DFT results

r²SCAN+U gives Ba2F11Mn2Rb in I4/mmm a DOS effective mass md* of the conduction band of 7.1 m_e, an effective density of states in the conduction band at 300 K of 4.7e+20 cm^-3, an energy of the next same-spin conduction band above the lowest conduction band of 0.00 eV, a mh* of 20 m_e, a valence band DOS mass of 11 m_e and an effective valence band density of states (300 K) of 8.8e+20 cm^-3.
r²SCAN+rVV10 gives C15H17N3O in P-1 a DOS effective mass md* of the conduction band of 5.5 m_e, an effective density of states in the conduction band at 300 K of 3.2e+20 cm^-3, an energy separation to the next conduction band of 0.13 eV, a mh* of 6.8 m_e, a valence band DOS mass of 4.7 m_e and an effective valence band density of states (300 K) of 2.5e+20 cm^-3.
r²SCAN+U predicts that CrIn3O6 in P21/c has a DOS effective mass md* of the conduction band of 0.27 m_e, an effective density of states in the conduction band at 300 K of 3.4e+18 cm^-3, an energy of the next same-spin conduction band above the lowest conduction band of 1.72 eV, a mh* of 5.0 m_e, a valence band DOS mass of 4.7 m_e and an effective valence band density of states (300 K) of 2.6e+20 cm^-3.
r²SCAN+rVV10 predicts that C7H4FeN2O6 in Pna21 has a DOS effective mass md* of the conduction band of 19 m_e, an effective density of states in the conduction band at 300 K of 2e+21 cm^-3, an energy of the next same-spin conduction band above the lowest conduction band of 0.00 eV, a valence band DOS mass of 25 m_e, an effective valence band density of states (300 K) of 3.1e+21 cm^-3 and a VB1–VB2 splitting in the spin channel of the VBM of 0.00 eV.
r²SCAN+rVV10 gives NSbSr3 in P63/mmc a DOS effective mass md* of the conduction band of 0.98 m_e, an effective density of states in the conduction band at 300 K of 2.4e+19 cm^-3, an energy separation to the next conduction band of 0.22 eV, a mh* of 0.29 m_e, a valence band DOS mass of 0.33 m_e and an effective valence band density of states (300 K) of 4.8e+18 cm^-3.
r²SCAN+U+rVV10 gives CsFe2I8Na in P-3 a DOS effective mass md* of the conduction band of 13 m_e, an effective density of states in the conduction band at 300 K of 1.1e+21 cm^-3, an energy of the next same-spin conduction band above the lowest conduction band of 0.00 eV, a mh* of 4.2 m_e, a valence band DOS mass of 5.1 m_e and an effective valence band density of states (300 K) of 2.9e+20 cm^-3.
r²SCAN+rVV10 gives FI2La in P63/mmc a DOS effective mass md* of the conduction band of 1.5 m_e, an effective density of states in the conduction band at 300 K of 4.5e+19 cm^-3, an energy separation to the next conduction band of 0.00 eV, a mh* of 1.7 m_e, a valence band DOS mass of 2.7 m_e and an effective valence band density of states (300 K) of 1.1e+20 cm^-3.
DFT (r2SCAN) predicts that RbAuO2 in Cmcm has a DOS effective mass md* of the conduction band of 2.9 m_e, an effective density of states in the conduction band at 300 K of 1.2e+20 cm^-3, an energy separation to the next conduction band of 0.00 eV, a mh* of 2.5 m_e, a valence band DOS mass of 7.7 m_e and an effective valence band density of states (300 K) of 5.4e+20 cm^-3.
r²SCAN+U gives CsMo3O9 in C2/m a DOS effective mass md* of the conduction band of 7.4 m_e, an effective density of states in the conduction band at 300 K of 5e+20 cm^-3, an energy of the next same-spin conduction band above the lowest conduction band of 0.64 eV, a mh* of 1.1 m_e, a valence band DOS mass of 3.3 m_e and an effective valence band density of states (300 K) of 1.5e+20 cm^-3.
DFT (r2SCAN) predicts that CuMgAuO4 in Imma has a DOS effective mass md* of the conduction band of 5.7 m_e, an effective density of states in the conduction band at 300 K of 3.4e+20 cm^-3, an energy separation to the next conduction band of 0.00 eV, a mh* of 2.2 m_e, a valence band DOS mass of 4.9 m_e and an effective valence band density of states (300 K) of 2.7e+20 cm^-3.
DFT (r2SCAN) predicts that Ba3O7Zr2 in I4/mmm has a DOS effective mass md* of the conduction band of 1.1 m_e, an effective density of states in the conduction band at 300 K of 3e+19 cm^-3, an energy separation to the next conduction band of 0.14 eV, a mh* of 3.7 m_e, a valence band DOS mass of 7.0 m_e and an effective valence band density of states (300 K) of 4.6e+20 cm^-3.
r²SCAN+rVV10 predicts that Ag2CdS4Sn in Pmn21 has a DOS effective mass md* of the conduction band of 0.14 m_e, an effective density of states in the conduction band at 300 K of 1.3e+18 cm^-3, an energy separation to the next conduction band of 1.08 eV, a mh* of 0.79 m_e, a valence band DOS mass of 1.2 m_e and an effective valence band density of states (300 K) of 3.1e+19 cm^-3.
r²SCAN+rVV10 gives CsDyS4Si in P212121 a DOS effective mass md* of the conduction band of 2.9 m_e, an effective density of states in the conduction band at 300 K of 1.3e+20 cm^-3, an energy separation to the next conduction band of 0.00 eV, a mh* of 2.2 m_e, a valence band DOS mass of 4.8 m_e and an effective valence band density of states (300 K) of 2.6e+20 cm^-3.
DFT (r2SCAN) gives CuLaO2 in P63/mmc a DOS effective mass md* of the conduction band of 2.5 m_e, an effective density of states in the conduction band at 300 K of 1e+20 cm^-3, an energy separation to the next conduction band of 0.28 eV, a mh* of 3.7 m_e, a valence band DOS mass of 16 m_e and an effective valence band density of states (300 K) of 1.7e+21 cm^-3.
DFT (r2SCAN) gives ReSTe in F-43m a DOS effective mass md* of the conduction band of 0.81 m_e, an effective density of states in the conduction band at 300 K of 1.8e+19 cm^-3, an energy separation to the next conduction band of 0.23 eV, a mh* of 0.41 m_e, a valence band DOS mass of 0.83 m_e and an effective valence band density of states (300 K) of 1.9e+19 cm^-3.
r²SCAN+U gives F11Li6OV2 in P1 a DOS effective mass md* of the conduction band of 20 m_e, an effective density of states in the conduction band at 300 K of 2.2e+21 cm^-3, an energy of the next same-spin conduction band above the lowest conduction band of 0.11 eV, a ΔE from CBM to opposite-spin CBM of 0.97 eV, a valence band DOS mass of 19 m_e and an effective valence band density of states (300 K) of 2.1e+21 cm^-3.
r²SCAN+U predicts that CoEr2O14S2Te2 in P-1 has a DOS effective mass md* of the conduction band of 13 m_e, an effective density of states in the conduction band at 300 K of 1.2e+21 cm^-3, an energy of the next same-spin conduction band above the lowest conduction band of 0.34 eV, a ΔE from CBM to opposite-spin CBM of 0.38 eV, a mh* of 11 m_e and a valence band DOS mass of 8.3 m_e.
r²SCAN+U gives La5MnOs3O16 in P-1 a DOS effective mass md* of the conduction band of 2.8 m_e, an effective density of states in the conduction band at 300 K of 1.2e+20 cm^-3, an energy of the next same-spin conduction band above the lowest conduction band of 0.01 eV, a mh* of 9.0 m_e, a valence band DOS mass of 6.6 m_e and an effective valence band density of states (300 K) of 4.3e+20 cm^-3.
DFT (r2SCAN) predicts that CuHfLiSe3 in P21/m has a DOS effective mass md* of the conduction band of 0.87 m_e, an effective density of states in the conduction band at 300 K of 2e+19 cm^-3, an energy separation to the next conduction band of 0.32 eV, a mh* of 0.82 m_e, a valence band DOS mass of 1.9 m_e and an effective valence band density of states (300 K) of 6.8e+19 cm^-3.
r²SCAN+U gives CaFeLa2O6 in C2/m a DOS effective mass md* of the conduction band of 5.6 m_e, an effective density of states in the conduction band at 300 K of 3.4e+20 cm^-3, an energy of the next same-spin conduction band above the lowest conduction band of 1.07 eV, a mh* of 2.4 m_e, a valence band DOS mass of 4.2 m_e and an effective valence band density of states (300 K) of 2.2e+20 cm^-3.
DFT (r2SCAN) predicts that ClCs3F6 in Immm has a DOS effective mass md* of the conduction band of 10 m_e, an effective density of states in the conduction band at 300 K of 7.9e+20 cm^-3, an energy separation to the next conduction band of 0.04 eV, a mh* of 16 m_e, a valence band DOS mass of 18 m_e and an effective valence band density of states (300 K) of 1.9e+21 cm^-3.
r²SCAN+rVV10 predicts that Fr5H3Br2 in C2/m has a DOS effective mass md* of the conduction band of 0.99 m_e, an effective density of states in the conduction band at 300 K of 2.5e+19 cm^-3, an energy separation to the next conduction band of 0.26 eV, a mh* of 4.5 m_e, a valence band DOS mass of 5.7 m_e and an effective valence band density of states (300 K) of 3.4e+20 cm^-3.
r²SCAN+rVV10 predicts that BaCeSe4Tl2 in P2/m has a DOS effective mass md* of the conduction band of 12 m_e, an effective density of states in the conduction band at 300 K of 1e+21 cm^-3, an energy separation to the next conduction band of 0.01 eV, a mh* of 0.71 m_e, a valence band DOS mass of 0.78 m_e and an effective valence band density of states (300 K) of 1.7e+19 cm^-3.
r²SCAN+U+rVV10 predicts that Fr3Mn2Br7 in I4/mmm has a DOS effective mass md* of the conduction band of 0.40 m_e, an effective density of states in the conduction band at 300 K of 6.3e+18 cm^-3, an energy of the next same-spin conduction band above the lowest conduction band of 0.19 eV, a mh* of 3.6 m_e, a valence band DOS mass of 6.9 m_e and an effective valence band density of states (300 K) of 4.5e+20 cm^-3.
DFT (r2SCAN) predicts that cadmium orthogermanate (Cd2GeO4) in Fddd has a DOS effective mass md* of the conduction band of 0.24 m_e, an effective density of states in the conduction band at 300 K of 3e+18 cm^-3, an energy separation to the next conduction band of 4.30 eV, a mh* of 3.2 m_e, a valence band DOS mass of 8.5 m_e and an effective valence band density of states (300 K) of 6.2e+20 cm^-3.
r²SCAN+rVV10 predicts that Cl3ILa4O4 in P4mm has a DOS effective mass md* of the conduction band of 1.1 m_e, an effective density of states in the conduction band at 300 K of 2.9e+19 cm^-3, an energy separation to the next conduction band of 0.33 eV, a mh* of 1.4 m_e, a valence band DOS mass of 3.9 m_e and an effective valence band density of states (300 K) of 1.9e+20 cm^-3.
r²SCAN+rVV10 predicts that Fr2NaYbCl6 in Fm-3m has a DOS effective mass md* of the conduction band of 15 m_e, an effective density of states in the conduction band at 300 K of 1.5e+21 cm^-3, a mh* of 4.6 m_e, a valence band DOS mass of 7.1 m_e, an effective valence band density of states (300 K) of 4.8e+20 cm^-3 and a VB1–VB2 splitting in the spin channel of the VBM of 0.00 eV.
DFT (r2SCAN) gives ZrS2 in C2/m a DOS effective mass md* of the conduction band of 1.8 m_e, an effective density of states in the conduction band at 300 K of 6.2e+19 cm^-3, an energy separation to the next conduction band of 0.03 eV, a mh* of 0.90 m_e, a valence band DOS mass of 1.3 m_e and an effective valence band density of states (300 K) of 3.9e+19 cm^-3.
DFT (r2SCAN) gives LiSn2F5 in Cc a DOS effective mass md* of the conduction band of 1.2 m_e, an effective density of states in the conduction band at 300 K of 3.3e+19 cm^-3, an energy separation to the next conduction band of 0.36 eV, a mh* of 2.0 m_e, a valence band DOS mass of 3.8 m_e and an effective valence band density of states (300 K) of 1.9e+20 cm^-3.
r²SCAN+rVV10 gives Cs2CuI6Pu in C2/m a DOS effective mass md* of the conduction band of 12 m_e, an effective density of states in the conduction band at 300 K of 1e+21 cm^-3, an energy of the next same-spin conduction band above the lowest conduction band of 0.00 eV, a mh* of 13 m_e, a valence band DOS mass of 6.5 m_e and an effective valence band density of states (300 K) of 4.1e+20 cm^-3.
DFT (r2SCAN) predicts that C2KRb in Pnma has a DOS effective mass md* of the conduction band of 3.4 m_e, an effective density of states in the conduction band at 300 K of 1.6e+20 cm^-3, an energy separation to the next conduction band of 0.00 eV, a mh* of 3.9 m_e, a valence band DOS mass of 7.6 m_e and an effective valence band density of states (300 K) of 5.3e+20 cm^-3.
DFT (r2SCAN) gives BiHI3KO10 in P-1 a DOS effective mass md* of the conduction band of 4.3 m_e, an effective density of states in the conduction band at 300 K of 2.3e+20 cm^-3, an energy separation to the next conduction band of 0.04 eV, a mh* of 2.6 m_e, a valence band DOS mass of 3.6 m_e and an effective valence band density of states (300 K) of 1.7e+20 cm^-3.